SrCu2Sb2 [P4/nmm, No. 129], (100) surface, 6.8 Å film by PBEsol → work function φ 4.12 eV
K5Ba2Sb3 [I4/mmm, No. 139] by PBE+D4 → electron effective mass m* 0.17 m_0
ordered Na0.5Li0.5TaO3 [R3, No. 146] by LDA → calculated Eg 3.35 eV
K5SrCaP3 [I-4m2, No. 119] by PBE → harmonic average of the effective mass of holes over crystal directions 0.636 m_0, Hill shear modulus 12.63 GPa, modulus of elasticity (Hill average) 31.55 GPa, maximum phonon frequency at Γ (simulation cell) 220.4 cm-1, Voigt-Reuss-Hill Poisson ratio ν_VRH 0.249, vL (polycrystal) 4.262 km/s
WSeTe [P63mc, No. 186], freestanding sheet, 3 layers by rVV10 (remark: doubtful) → ionization potential 3.61 eV
SnBiSbTe4 [R3m], sheet, 2 layers by LDA → calculated minimum direct band gap 0.353 eV
HfWO4 [P21, No. 4], neutral vacant oxygen site (site 4 of 4), 24-atom cell, from the pure elements by WC (remark: doubtful: it includes the strain energy of another functional's geometry) → formation energy E_f 5.76 eV
GaBP2 [P3m1, No. 156] by SCAN → harmonic average of the effective mass of holes over crystal directions 0.322 m_0
Al2NP [R-3m] by PBE+D3(BJ) → electronic density of states near the Fermi level (within about 0.4 eV) 0.187 states/eV per atom
ordered W0.5Mo0.5, slab model of the (001) surface, about 10 Å thick ({211} on the underlying cubic axes), with V for the outermost W by r2SCAN → electronic density of states near the Fermi level (within about 0.2 eV) 0.814 states/eV per atom
Ni3Cd2Sn2 [C2/m, No. 12] by r2SCAN → calculated Eg 0.00 eV
ordered Hf0.5Ti0.5Se2 [C2/m, No. 12], freestanding sheet, 2 layers by PBEsol (remark: doubtful) → electronic density of states near the Fermi level (within about 0.2 eV) 0.175 states/eV per atom
Ni (nickel), (111) surface, 10.0 Å film by WC → magnetic moment 0.67 μB/atom
TaMoS3Te [P3m1, No. 156], nitrogen incorporated on the sulfur sublattice (site 3 of 3), 1 in 12 by r2SCAN+D3(BJ) → length of lattice vector a 3.318 Å, length of lattice vector c 12.63 Å, mean distance between the dopant and its 3 nearest neighbours 2.030 Å, relative change in mean atomic volume -1.055 %
ordered SnS1.5Se0.5 [P3m1, No. 156], nitrogen incorporated on the sulfur sublattice (site 1 of 3), 1 in 12 by optB88-vdW → total magnetic moment per cell 0.976 μB, largest atomic spin magnetic moment 0.647 μB
LaCuOTe (lanthanum copper oxytelluride) [P4/nmm, No. 129], arsenic incorporated on the tellurium sublattice, 1 in 8 by r2SCAN → length of lattice vector a 4.161 Å, length of lattice vector c 9.319 Å, mean distance between the dopant and its 4 nearest neighbours 2.421 Å, relative change in mean atomic volume -1.331 %
Na2CuTiS4 [P-6m2, No. 187], chlorine incorporated on the sulfur sublattice (next to 3 Ti), 25% Cl by LDA → electronic density of states near the Fermi level (within about 0.4 eV) 0.394 states/eV per atom
ordered Zr0.5Ti0.5Si [Pmn21, No. 31] by PBE → cell volume per atom 16.4 A^3/atom
HfZrSe2Te2 [P2/m], sheet, 1 layer by PBE+D3(BJ) → electronic density of states near the Fermi level (within about 0.2 eV) 0.191 states/eV per atom
FeI2 (iron(II) iodide) [P-3m1, No. 164], neutral vacant iodine site, 24-atom cell, I-rich by optB88-vdW (remark: doubtful: it includes the strain energy of another functional's geometry) → formation energy E_f 1.86 eV
SrPd2BiP [I4mm], (110) surface, 6.6 Å film by optB88-vdW (remark: doubtful: it includes the strain energy of another functional's geometry) → surface formation energy 0.70 J m-2
Fe2SiP [Pmc21], (010) surface, 11.8 Å film by PBEsol (remark: doubtful) → electronic density of states near the Fermi level (within about 0.2 eV) 1.177 states/eV per atom
Si7C [P-43m, No. 215], neutral carbon-on-silicon antisite (next to 1 C), 32-atom cell, Si-rich by LDA (remark: doubtful: it includes the strain energy of another functional's geometry) → formation energy E_f 0.93 eV
KCrSbAsS7 [P1, No. 1] by PBEsol0 (remark: doubtful: it includes the strain energy of another functional's geometry) → energy of mixing ΔE_mix (reference states: KCrAs2S7 and KCrSb2S7, both in space group C2) 2.994 meV per atom
Ni2AlAs [Pmn21, No. 31], (100) surface, 5.3 Å film by PBE → electronic density of states near the Fermi level (within about 0.2 eV) 0.695 states/eV per atom
Ta2WMo2 [Cm, No. 8], (010) surface, 9.1 Å film by RPBE → work function φ 4.15 eV
RuO2 [P42/mnm] by vdW-DF-cx → electronic density of states near the Fermi level (within about 0.4 eV) 0.661 states/eV per atom
cassiterite (tin dioxide), (001) surface, 9.7 Å film by revPBE+D3(BJ) (remark: doubtful: it includes the strain energy of another functional's geometry) → surface formation energy 2.13 J m-2
CoNiSi2 [Pmm2, No. 25], (110) surface, 4.3 Å film by PBEsol → surface formation energy 1.53 J m-2
Pb3Cd2Te5 [C2/m, No. 12], (100) surface, 12.8 Å film by PBEsol → electron affinity χ 4.22 eV
ordered Hf0.5Ti0.5O2 [P21, No. 4], (001) surface, 15.1 Å film by PBE → calculated minimum direct band gap 2.588 eV
SrMg2CS [P3m1], neutral S interstitial, 30-atom cell by LAK → calculated largest energy gap near the Fermi level 1.482 eV, calculated energy of the lowest unoccupied state relative to the highest occupied state 1.482 eV